DFT results

Within HSE06 on r²SCAN geometries, an In atom (with a share of the trapped electrons; neighbours O at 2.14, 2.20, 2.25, 2.26 and 2.27 Å; nearest metal Ga at 2.81 Å; 2.0 Å from the defect) at an O vacancy holding one H (charge -1; as H on metal; the missing O was bonded to 1 In, 2 Ga and 1 Zn; nearest metals Ga at 1.8 Å, In at 2.0 Å, In at 2.2 Å, Zn at 2.5 Å and In at 3.2 Å) in a-InGaZnO (In:Ga:Zn = 1:2:1) (remark: such values missed their lab check, which had only other elements; a learned potential made the glass; the structure isn't a minimum in HSE06; metals trap two of the electrons, and in HSE06 such forms are almost never as stable as charge +1; the sign means little, as η is near 1) is found to have a ¹¹⁵In NMR quadrupolar coupling parameter C_Q of -111 MHz and a η_Q of 1.
An In atom (bonded to 4 O and 1 H; to 5 O without the defect; 2.16 Å from the defect) at an O vacancy holding one H (charge +1; as H on metal; the missing O was bonded to 3 In; nearest metals In at 2.1 Å, In at 2.3 Å, In at 2.5 Å, In at 3.1 Å and In at 3.2 Å) in a-In-Zn-O (cation ratio In:Zn = 5:1) was studied in r²SCAN (remark: such values missed their lab check, which had only other elements; a learned potential made the glass), where its ¹¹⁵In NMR quadrupolar coupling parameter C_Q equals 445 MHz and its η_Q equals 0.61.
Within HSE06 on r²SCAN geometries, an In atom (bonded to 5 O; 2.42 Å from the defect) at interstitial H (charge +1; as a hydroxyl; nearest metals In at 2.4 Å, In at 2.6 Å, Zn at 2.8 Å, Zn at 2.8 Å and Ga at 2.8 Å) in melt-quenched amorphous InGaZnO₄ (quench rate 270 K/ps) (remark: such values missed their lab check, which had only other elements; a learned potential made the glass) is found to have a ¹¹⁵In NMR quadrupolar coupling parameter C_Q of -268 MHz.
Within LAK on r²SCAN geometries, an In atom (bonded to 5 O and 1 H; to 6 O without the defect; 2.34 Å from the defect) at an O vacancy holding one H (charge +1; as H on metal; the missing O was bonded to 4 In; nearest metals In at 2.0 Å, In at 2.3 Å, In at 2.4 Å, In at 2.4 Å and In at 3.4 Å) in amorphous In-Ga-Zn oxide (In:Ga:Zn = 3:1:2) (remark: such values missed their lab check, which had only other elements; a learned potential made the glass; the structure isn't a minimum in HSE06; includes a lasting rearrangement of the glass) is found to have a ¹¹⁵In NMR quadrupolar coupling parameter C_Q of 149 MHz.
Within LAK on r²SCAN geometries, an In atom (bonded to 5 O; 2.73 Å from the defect) at interstitial H (charge -1; as H on metal; nearest metals Zn at 1.6 Å, Zn at 1.7 Å, In at 2.7 Å, In at 3.4 Å and Ga at 3.6 Å) in amorphous In-Ga-Zn oxide (In:Ga:Zn = 5:1:6) (remark: such values missed their lab check, which had only other elements; a learned potential made the glass; usually not the lowest form at this charge; includes a lasting rearrangement of the glass) is found to have a ¹¹⁵In NMR quadrupolar coupling parameter C_Q of 136 MHz.
An In atom (bonded to 4 O; to 5 O without the defect; 3.08 Å from the defect) at an O vacancy (charge +2; the missing O was bonded to 2 In and 2 Zn; nearest metals Zn at 2.3 Å, In at 2.5 Å, Zn at 2.6 Å, In at 3.1 Å and In at 3.3 Å) in amorphous In-Ga-Zn oxide (In:Ga:Zn = 4:2:3) was studied in r²SCAN (remark: such values missed their lab check, which had only other elements; a learned potential made the glass), where its ¹¹⁵In NMR quadrupolar coupling parameter C_Q equals 360 MHz and its η_Q equals 0.55.
Within HSE06 on r²SCAN geometries, an In atom (bonded to 6 O; 3.98 Å from the defect) at interstitial H (charge -1; as a hydroxyl; nearest metals In at 2.6 Å, In at 2.6 Å, In at 2.8 Å, In at 2.9 Å and In at 3.0 Å) in a-InGaZnO (In:Ga:Zn = 10:1:1) (remark: such values missed their lab check, which had only other elements; a learned potential made the glass; it may ionize in a larger cell; metals trap two of the electrons, and in HSE06 such forms are almost never as stable as charge +1; includes a lasting rearrangement of the glass) is found to have a ¹¹⁵In NMR quadrupolar coupling parameter C_Q of -119 MHz.
An In atom (bonded to 5 O; 3.97 Å from the defect) at an O vacancy (charge +2; the missing O was bonded to 4 In; nearest metals In at 2.4 Å, In at 2.4 Å, In at 2.5 Å, In at 2.7 Å and Zn at 3.0 Å) in amorphous In-Zn oxide (In:Zn = 1:2) was studied in HSE06 on r²SCAN geometries (remark: such values missed their lab check, which had only other elements; a learned potential made the glass; the structure isn't a minimum in HSE06), where its ¹¹⁵In NMR quadrupolar coupling parameter C_Q equals 259 MHz.
An In atom (bonded to 6 O; 2.74 Å from the defect) at interstitial H (charge +1; as a hydroxyl; nearest metals Ga at 2.5 Å, Ga at 2.7 Å, In at 2.7 Å, In at 2.7 Å and Ga at 2.8 Å) in amorphous In-Ga oxide (In:Ga = 1:1) was studied in HSE06 on r²SCAN geometries (remark: such values missed their lab check, which had only other elements; a learned potential made the glass), where its ¹¹⁵In NMR quadrupolar coupling parameter C_Q equals -146 MHz.
Within r²SCAN, an In atom (bonded to 5 O at 2.05 to 2.36 Å) in a-In-Zn-O (cation ratio In:Zn = 1:1) (undefected host, quenched structure no. 4) (remark: such values missed their lab check, which had only other elements; a learned potential made the glass) is found to have a ¹¹⁵In NMR quadrupolar coupling parameter C_Q of 274 MHz and a η_Q of 0.50.
Within HSE06 on r²SCAN geometries, an In atom (bonded to 5 O; 2.48 Å from the defect) at interstitial H (charge -1; as a hydroxyl; nearest metals In at 2.5 Å, In at 2.5 Å, In at 2.6 Å, In at 2.8 Å and In at 2.8 Å) in In₂O₃ with an amorphous structure (remark: such values missed their lab check, which had only other elements; a learned potential made the glass; it may ionize in a larger cell; metals trap two of the electrons, and in HSE06 such forms are almost never as stable as charge +1; includes a lasting rearrangement of the glass) is found to have a ¹¹⁵In NMR quadrupolar coupling parameter C_Q of 279 MHz.
Within r²SCAN, an In atom (bonded to 5 O; 3.71 Å from the defect) at an O vacancy (charge +2; the missing O was bonded to 4 In; nearest metals In at 2.2 Å, In at 2.2 Å, In at 2.7 Å, In at 3.4 Å and In at 3.7 Å) in a-InGaZnO (In:Ga:Zn = 4:1:1) (remark: such values missed their lab check, which had only other elements; a learned potential made the glass; includes a lasting rearrangement of the glass; the sign means little, as η is near 1) is found to have a ¹¹⁵In NMR quadrupolar coupling parameter C_Q of -223 MHz and a η_Q of 0.95.